Computed values

When a nitrogen-on-tellurium substitution (NTe) in CdZn$_2$Te$_3$ (Cc) (4a site, fractional coordinates 0.11, 0.42, 0.37, growth limit where the defect forms most readily) is calculated with r2SCAN+rVV10 with HSE06 band edges, the formation energy for E$_F$ in the middle of the band gap is 2.00 eV.

We ran r2SCAN with HSE06 band edges on antisite germanium on the mercury sublattice (GeHg) in Ag$_2$HgGeS$_4$ (Pc) (remark: further charges may be stable) and found that its FWHM at 300 K of the luminescence from hole capture by a centre of charge 0 is 0.34 eV.

When antisite oxygen on the selenium sublattice (OSe) in Sr$_2$Bi$_2$O$_2$Se$_3$ (C2/m) (Wyckoff site 4i, x = 0.37, y = 0, z = 0.29) is calculated with r2SCAN with HSE06 band edges (remark: further charges may be stable), the ZPL for capture of a valence-band hole (initial charge state -2) is 1.10 eV, the relaxation energy for hole capture in charge state -2 is 0.52 eV, the average phonon energy for hole capture in charge state -2 is 23 meV, the lower bound on the electron–phonon coupling strength (Huang–Rhys S) for hole capture at defect charge -2 is 23.0, the classical barrier for nonradiative hole capture in charge state -2 is 0.16 eV and the emission peak energy for radiative hole capture in charge state -2 is 0.58 eV.

When Mo on Ga's site in wurtzite GaN (P63mc) (in the growth that favours it most) is calculated with r2SCAN with HSE06 band edges (remark: further charges may be stable), the formation energy for E$_F$ in the middle of the band gap is 1.76 eV.